Calculations on orthorhombic TaSi2 in Cmcm (same cell size and shape as ZrSi2) with MACE-MPA-0 (machine-learned potential) (remark: without LO-TO splitting) yield a maximum zone-center phonon frequency (no LO-TO splitting) of 271 cm-1.
Calculations on cubic Rb2CaMgF6 in Fm-3m with r2SCAN+D3(BJ) (remark: without LO-TO splitting) yield a maximum zone-center phonon frequency (no LO-TO splitting) of 488 cm-1.
Calculations on tetragonal ZrTaFe2 in P4/mmm with DFT-PBEsol (remark: without LO-TO splitting) yield a maximum zone-center phonon frequency (no LO-TO splitting) of 234 cm-1.
With hybrid DFT (HSE06), we obtain for trigonal SrMg2H6 in P-31m (remark: without LO-TO splitting) a maximum zone-center phonon frequency (no LO-TO splitting) of 1344 cm-1.
With DFT-PBEsol, we obtain for rhombohedral ordered IrAsSe0.75S0.25 in R3 (remark: without LO-TO splitting) a maximum zone-center phonon frequency (no LO-TO splitting) of 347 cm-1.
Calculations on rhombohedral Pb3Zn2Se5 in R3m with rVV10 (remark: without LO-TO splitting) yield a maximum zone-center phonon frequency (no LO-TO splitting) of 225 cm-1.
With DFT-PBEsol, we obtain for tetragonal Nb3Mo5 in P-4m2 (remark: without LO-TO splitting) a maximum zone-center phonon frequency (no LO-TO splitting) of 264 cm-1.
Calculations on rhombohedral Sr3VBiO8 in R3m with DFT (r2SCAN) (remark: without LO-TO splitting) yield a maximum zone-center phonon frequency (no LO-TO splitting) of 849 cm-1.
With MEAM (force field), we obtain for tetragonal NiCu2 in I4/mmm (remark: without LO-TO splitting) a maximum zone-center phonon frequency (no LO-TO splitting) of 242 cm-1.
With hybrid DFT (HSE06), we obtain for tetragonal Y2AgO2 in I4/mmm (remark: without LO-TO splitting) a maximum zone-center phonon frequency (no LO-TO splitting) of 523 cm-1.
With hybrid DFT (HSE06), we obtain for trigonal SnNbAsO6 in P312 (remark: without LO-TO splitting) a maximum zone-center phonon frequency (no LO-TO splitting) of 779 cm-1.
Calculations on BaCaBeSb2 in Cmc21 (+0.8% biaxial strain in the (100) plane) with PET-OMat-S (machine-learned potential) (remark: without LO-TO splitting) yield a maximum zone-center phonon frequency (no LO-TO splitting) of 338 cm-1.
Calculations on trigonal Ti3SO5 in P31m with DFT (LDA) (remark: without LO-TO splitting) yield a maximum zone-center phonon frequency (no LO-TO splitting) of 635 cm-1.
Calculations on monoclinic SrSF6 in C2/m with DFT-PBEsol (remark: without LO-TO splitting) yield a maximum zone-center phonon frequency (no LO-TO splitting) of 569 cm-1.
With hybrid DFT (HSE06), we obtain for C49 TiSi2 (ε_biax = +1% in the (100) plane) (remark: without LO-TO splitting) a maximum zone-center phonon frequency (no LO-TO splitting) of 466 cm-1.
As measured, unstrained SnO2 (rutile, P42/mnm) has a highest zone-centre phonon of 782 cm⁻¹ (single crystal, B2g, Raman active). Calculations on tetragonal rutile SnO2 (uniaxial strain ε = -1% along [001]) with rigid-ion Morse (force field) (remark: without LO-TO splitting) yield a maximum zone-center phonon frequency (no LO-TO splitting) of 860 cm-1.
With DFT-PBEsol, we obtain for NbIr4 in I4/m (remark: without LO-TO splitting) a maximum zone-center phonon frequency (no LO-TO splitting) of 199 cm-1.
Calculations on tetragonal TaRu5Si4 in P4/mmm (at p = 8 GPa) with DFT-PBEsol (remark: without LO-TO splitting) yield a maximum zone-center phonon frequency (no LO-TO splitting) of 478 cm-1.
Calculations on trigonal Sn3Pb3Si2 in P3m1 with DFT (LDA) (remark: without LO-TO splitting) yield a maximum zone-center phonon frequency (no LO-TO splitting) of 416 cm-1.
Calculations on orthorhombic RuTeSe in Pmn21 with DFT-PBEsol (remark: without LO-TO splitting) yield a maximum zone-center phonon frequency (no LO-TO splitting) of 261 cm-1.
Calculations on rhombohedral BaCrF6 in R-3m with MACE-MPA-0 (machine-learned potential) (remark: without LO-TO splitting) yield a maximum zone-center phonon frequency (no LO-TO splitting) of 548 cm-1.
Calculations on tetragonal SrMg2InSn in I4mm (+3.6% shear deformation between [110] and [001]) with hybrid DFT (HSE06) (remark: without LO-TO splitting) yield a maximum zone-center phonon frequency (no LO-TO splitting) of 234 cm-1.
Calculations on rhombohedral Nb2V3Al in R-3m (ε_biax = +2.4% in the (11-20) plane) with DFT-PBEsol (remark: without LO-TO splitting) yield a maximum zone-center phonon frequency (no LO-TO splitting) of 426 cm-1.
With DFT (r2SCAN), we obtain for Cd3ZnS2Te2 in P3m1 (at 6 GPa) (remark: without LO-TO splitting) a maximum zone-center phonon frequency (no LO-TO splitting) of 341 cm-1.
With SevenNet-l3i5 (machine-learned potential), we obtain for orthorhombic Ba3Hf2ZrO9 in Cmmm (remark: without LO-TO splitting) a maximum zone-center phonon frequency (no LO-TO splitting) of 735 cm-1.
With rVV10, we obtain for orthorhombic SO2Cl2 in Fdd2 (at p = 4 GPa) (remark: without LO-TO splitting) a maximum zone-center phonon frequency (no LO-TO splitting) of 1337 cm-1.
With hybrid DFT (HSE06), we obtain for LaScTa2O8 in C2 (remark: without LO-TO splitting) a maximum zone-center phonon frequency (no LO-TO splitting) of 812 cm-1.
Calculations on rhombohedral PbGe3 in R-3m with DFT (LDA) (remark: without LO-TO splitting) yield a maximum zone-center phonon frequency (no LO-TO splitting) of 267 cm-1.
Calculations on pyrite-type SiN2 (uniaxial strain ε = -1% along [111]) with N12 (remark: without LO-TO splitting) yield a maximum zone-center phonon frequency (no LO-TO splitting) of 1039 cm-1.
Calculations on orthorhombic PbZrO3 in Imma with DFT-PBEsol (remark: without LO-TO splitting) yield a maximum zone-center phonon frequency (no LO-TO splitting) of 768 cm-1.
With hybrid DFT (HSE06), we obtain for hexagonal BiTeF in P63mc (remark: without LO-TO splitting) a maximum zone-center phonon frequency (no LO-TO splitting) of 220 cm-1.
Calculations on TeO3 in R-3c (-3% biaxial strain in the (11-20) plane) with DFT-PBEsol (remark: without LO-TO splitting) yield a maximum zone-center phonon frequency (no LO-TO splitting) of 820 cm-1.